Formula & Space group & Case & Theory & Remark & Calculated band gap [eV] & observed \\
\hline
Cu2CrS4 & P-42m & +1% biaxial strain in the (001) plane & r2SCAN meta-GGA & - & 0.35 & - \\
stannite-type Cu2ZnGeTe4 & - & -1.5% uniaxial strain along [110] & TPSS & - & 0.00 & - \\
ScIr3B2 & P6/mmm & - & OFR2 & - & 0.00 & - \\
Sb2Te3 & Fdd2 & - & r2SCAN0 & doubtful & 1.06 & Sb2Te3 (rhombohedral, R-3m): band gap 0.3 eV \\
VMo2TaS8 & Pmm2 & - & HSE06+D3(BJ) & - & 0.00 & - \\
BaSn3Te4 & Cmmm & - & HSE06 hybrid DFT & - & 0.68 & - \\
K2NiF4-type Rb2ZnF4 & I4/mmm & - & HSEsol & - & 6.56 & - \\
Fe2Ni3 & I4/mmm & - & BLYP & - & 0.00 & - \\